Calculated properties

ScTlSSe (No. 160) by DFT-PBEsol -> density 6.346 g/cm^3, mean nearest-neighbour distance 2.758 Å, lattice parameter along the a axis 3.817 Å, c 22.42 Å, avg. NN distance at the Sc site (6 neighbors) 2.642 Å